First-principles data

Task: estimate the HSE06 result for SnHfCdCuO6 (No. 146).
Answer: calculated VBM–CBM gap 0.0 eV

Task: estimate the PET-OMAD-S (machine-learned potential) result for Ag3Na2Cl5 (No. 12).
Answer: E_f -1.0 eV atom⁻¹

Task: estimate the PBE+D3(BJ) result for Sc4Sb3AsSe8Te4 (No. 160).
Answer: atomic volume 26 A^3/atom

Task: estimate the rVV10 result for a substitutional Cl impurity at the Se site (ClSe) (site 1 of 3) in Ge4SSe3 (No. 6) (16.7% Cl doping).
Answer: a-axis lattice constant 4.548 Å, lattice constant b 3.822 Å, length of lattice vector c 11.08 Å, average distance from the impurity site to the 3 nearest atoms 2.942 Å and ΔV_atom/V_atom -1.314 %